DFT results

We ran DFT (PBE) on SnSi3O8 (space group C2, #5) (remark: doubtful) and found that its mh* (harmonic average over directions) is 4.667 m₀.